First-principles data

compound & space group & case & method & remark & result & expt. \\
\hline
Ge(100)-(2×1) passivated with one Cl per dimer atom (two per dimer) & - & etch step (*Ge)2GeCl2 + HCl(g) → (*Ge)GeCl3 + *GeH (HCl breaking the Ge-Ge back bond; once the site has reacted with 1 Cl2), 1.28 nm² surface cell & HSE06-D3(BJ)//r²SCAN+rVV10 & r2SCAN+rVV10 missed its lab check on barriers; a lower path may exist; includes the strain of a crowded layer & activation energy from the adsorbed state 1.15 eV; transition-state energy relative to the separated reactants 0.98 eV; reverse barrier 1.49 eV; overall energy barrier (largest energy rise from any state to any later state) 1.15 eV & - \\
interstitial H in amorphous In-Ga-Zn oxide (In:Ga:Zn = 2:2:1) & - & mean over O sites bonded to 2 In + 1 Ga + 1 Zn & DFT-r2SCAN & a learned potential made the glass; not checked against measurements & energy relative to the average O site, charge +1 0.11 eV & - \\
non-crystalline InGaZnO₄ formed by cooling at 3 kelvin per picosecond & - & O atom (bonded to 1 In and 3 Zn; 3.30 Å from the defect) at an O vacancy (charge 0; the missing O was bonded to 1 Ga and 3 Zn; nearest metals Ga at 1.6 Å, Zn at 1.8 Å, Zn at 1.8 Å, Zn at 3.1 Å and Ga at 3.4 Å) & DFT-r2SCAN & not checked against measurements; a learned potential made the glass; with the core hole its sign may differ & O 1s binding energy shift in the initial-state approximation, relative to the O mean in the pristine film -0.08 eV; ΔEB(O 1s, initial state) with respect to the same site in the defect-free cell -0.12 eV & - \\
scandium–antimony neutral-atom pair in isolation & - & lowest-energy electronic solution found & scalar-relativistic r²SCAN & - & energy of the HOMO with the atoms 2 Å apart -4.26 eV; energy of the HOMO with the atoms 2.2 Å apart -4.54 eV; energy of the HOMO with the atoms 2.4 Å apart -4.34 eV & - \\
non-crystalline In–Ga–Zn oxide with [In]:[Ga]:[Zn] = 1:1:2 & - & O atom (bonded to 1 Ga and 2 Zn; 2.75 Å from the defect) at an O vacancy (charge +2; the missing O was bonded to 1 In and 3 Zn; nearest metals In at 2.1 Å, Zn at 2.3 Å, Zn at 2.5 Å, Zn at 2.8 Å and Ga at 3.4 Å) & LAK on r²SCAN geometries & such values missed their lab check; a learned potential made the glass & ¹⁷O quadrupole coupling constant (C_Q) 4.45 MHz & - \\
a free-standing (111) film of 2 cation layers cut from polar orthorhombic (Pca21) Hf0.5Zr0.5O2 & - & polar axis c, Hf and Zr in alternate planes, with 4 × (O replaced by 2 F) on each face per 45 Å² cell & r²SCAN+rVV10 & not checked against measurements; it may have no barrier to the lower form; only metastable & mean bond length of F bound to 3 cations (inside the film) 2.31 Å; mean Bader charge of F bound to 3 cations (inside the film) -0.81 e & - \\
amorphous In-Zn oxide (In:Zn = 1:3) & - & Zn atom (neighbours O at 1.91, 1.95 and 1.96 Å; nearest metal Zn at 2.84 Å; 2.03 Å from the defect) at an O vacancy (charge +1; the missing O was bonded to 1 In and 3 Zn; nearest metals Zn at 1.9 Å, Zn at 2.0 Å, Zn at 2.1 Å, In at 2.2 Å and Zn at 3.1 Å) & DFT-r2SCAN & not checked against measurements; a learned potential made the glass; it may ionize in a larger cell; the isotropic part lacks core polarization; this form is never the stable one in HSE06 & isotropic ⁶⁷Zn hyperfine coupling constant 61.0 MHz; principal ⁶⁷Zn HFCC (smallest in magnitude) 53.6 MHz; principal ⁶⁷Zn HFCC (middle in magnitude) 57.6 MHz; ⁶⁷Zn hyperfine principal value (largest in magnitude) 71.9 MHz & - \\
half-Heusler LiInSn & F-43m, cubic & - & RPBE & - & cell parameter a 6.875 Å & a = 6.676 Å (MgAgAs type) \\
Al₂SiO₅ in the amorphous state & - & reaction Si-O + H2O → Si-OH + H-O of one molecule with one Si-O bond, for one representative 1.6 Å Si–O bond, attacked Si coordinated by 4 O, leaving O by 2 Si, Si–O–Si angle 137° & r²SCAN+rVV10 & barely checked against measurements; a learned potential made the glass; other bonds change too; probably about 0.2 eV too low, to judge by coupled cluster on molecules; the search is unsure in glasses with a metal; the attacked bond doesn't fully break; a higher saddle may lie on the way & ΔE‡ (relative to the separated gas molecule and glass) 1.55 eV & - \\
Mo thermal ALD on Mo(111) with MoCl₅ as the precursor and NH₃ as the co-reactant & - & doses: 10 Pa for 2 s then 100 Pa for 10 s, with 5 s purges & a mean-field microkinetic model on rev-vdW-DF2 (worse than guessing on published processes) & this model missed its lab check; saturation is unsure, as dense layers rebuild the surface; etching; that may be false, as this functional puts deposition too far uphill & net Mo gain per ALD cycle at a substrate temperature of 300 °C -1.0 atoms/nm²; net Mo gain per ALD cycle at a substrate temperature of 400 °C -1.1 atoms/nm² & - \\
HfO₂/SiO₂ gate stack on Si(001) & - & Si dangling bond (backed by two Si and one O) (charge +1; 1.0 Å into the Si from the Si/SiO2 interface at the channel's lower face; nearest its centre are Si at 0.0 Å, O at 1.6 Å and Si at 2.3 Å) in a stack & PBEsol on HSE06 geometries & atoms' shifts narrowly missed their lab check; one small model of the interface & change in Si 2p binding energy on introducing the defect (initial-state model, single atom, lower in value of 2 kinds of site 4.2 Å from the defect centre) 0.26 eV; change in Si 2p binding energy on introducing the defect (initial-state model, single atom, higher in value of 2 kinds of site 4.2 Å from the defect centre) 0.34 eV; initial-state O 1s XPS shift produced by the defect at a single atomic site 4.5 Å from its center 0.25 eV & - \\
tetragonal (P42/nmc) phase of Hf₀.₅Zr₀.₅O₂ doped with Al on 6.25% of cation sites, with 1.56% of the O sites vacant for charge compensation & - & epitaxially strained to the (001) plane of the polar phase at -2% biaxial strain, in its own lowest-energy orientation, single Hf₁₅Zr₁₅Al₂O₆₃ SQS & r²SCAN+rVV10 & - & average QTAIM atomic charge of Al 2.59 e; average QTAIM atomic charge of Hf 2.73 e; average QTAIM atomic charge of Zr 2.69 e; average QTAIM atomic charge of O -1.37 e & - \\